DFT results

ordered CoGe0.25Si0.75 in P21, No. 4, ε_[010] = +2.4%, uniaxial | PBEsol | DOS near EF (about ±0.4 eV): 0.558 states/eV per atom | elastic strain energy: 4.167 meV/atom | σ (uniaxial, tension positive): 4.991 GPa